| formula | case | theory | remark | ⁶⁷Zn quadrupolar coupling constant C_Q [MHz] |
|---|---|---|---|---|
| amorphous InGaZnO4 | Zn atom (bonded to 4 O; 2.88 Å from the defect) at interstitial H (charge -1; as H on metal; nearest metals Ga at 1.6 Å, Zn at 1.8 Å, Zn at 2.9 Å, Zn at 3.2 Å and Zn at 3.3 Å) | LAK on r2SCAN geometries | such values missed their lab check; a learned potential made the glass; the structure isn't a minimum in HSE06; usually not the lowest form at this charge | -31.9 |